{"formula": "gallium zinc oxide (amorphous, 1 Ga per 5 Zn)", "case": "Zn atom (bonded to 4 O; 3.73 Å from the defect) at interstitial H (charge -1; as a hydroxyl; nearest metals Ga at 2.4 Å, Zn at 2.6 Å, Zn at 2.7 Å, Zn at 2.8 Å and Zn at 2.8 Å)", "xc": "r²SCAN", "remark": "such values missed their lab check; a learned potential made the glass; metals trap two of the electrons, and in HSE06 such forms are almost never as stable as charge +1; includes a lasting rearrangement of the glass", "⁶⁷Zn C_Q [MHz]": -15.4, "asymmetry parameter of the nuclear quadrupole interaction": 0.88}